Simulation summary

1. one Zr atom on free-standing pristine hexagonal bilayer SiO2: HSE06+rVV10 on r2SCAN+rVV10 geometries (remark: not checked against measurements; assumes that the spin changes freely) barrier to pass through the sheet from its deepest site 2.43 eV
2. trisilylamine adsorbed on bare Ge(100), with buckled dimers (p(2×2)), molecular adsorption, coverage 0.78 nm⁻²: r2SCAN+rVV10 (remark: at best metastable, as a reacted form is lower in r2SCAN+rVV10) net Bader charge on the adsorbate 0.01 e, vacuum level shift on adsorption -0.65 eV
3. gaseous Ag(hfac)(C2H4), hfac: hexafluoroacetylacetonato: PBE0-D3(BJ) Ag-O distance (centre to ligand) 2.186 Å, Ag-C distance (centre to ligand) 2.202 Å, intrinsic atomic orbital charge on the central Ag 0.82 e, Bader charge on the central Ag 0.67 e
4. α-cristobalite SiO2(101) slab with single (Q3) silanols at a coverage of 4.9 nm⁻², Ru atom (in HRu; bonded to H, and to 3 O of the surface) of the adsorbed product of the step O-Ru(C5H5)* + H2 → O-RuH* + CpH (earlier: RuCp2 binds at O-H and loses Cp as CpH), θ = 0.61 nm⁻²: r2SCAN ΔSCF on r2SCAN+rVV10 geometries (remark: not checked against measurements; the product may have lower forms; about the mean of a spin-split line; less sure for a transition metal in a compound) core-level Ru 3d5/2 binding-energy shift (relative to Ru bonded to 10 C in gaseous RuCp2) 0.66 eV, initial-state part of the Ru 3d5/2 shift (relative to Ru bonded to 10 C in gaseous RuCp2) 0.28 eV, final-state (screening) part of the Ru 3d5/2 shift (relative to Ru bonded to 10 C in gaseous RuCp2) 0.38 eV